Crystal & Space group & System & Theory & Remark & Result \\
\hline
monoclinic Rb₂AcYSe₄ & P2/m & As incorporated on the Se sublattice (next to 2 Ac, 3 Rb and 1 Y), 1/16 substitution & r²SCAN & - & net magnetic moment of the simulation cell (spin only) 0.999 Bohr magnetons; largest on-site spin moment 0.337 Bohr magnetons \\
tetragonal WMo₆ & I4/mmm & (001) facet, film 11.0 angstroms in thickness & HSE06 & doubtful: it includes the strain energy of another functional's geometry & surface energy γ 3.8 J/m^2 \\